Formula; Space group; Method; Result
orthorhombic Bi2O2S; Pnnm; r2SCAN meta-GGA; "sulfur 3p occupation number per atom 4.9; sulfur 3p band centre (filled states only, valence band top at zero) -1.19 eV"
orthorhombic Cs2Mn3S4; Ibam; r2SCAN+rVV10; "cesium 5p occupation number per atom 6.0; cesium 5p band centre (filled states only, valence band top at zero) -8.45 eV; manganese 3d occupation number per atom 5.4; manganese 3d band centre (filled states only, valence band top at zero) -2.39 eV; sulfur 3p occupation number per atom 5.1; sulfur 3p band centre (filled states only, valence band top at zero) -2.65 eV"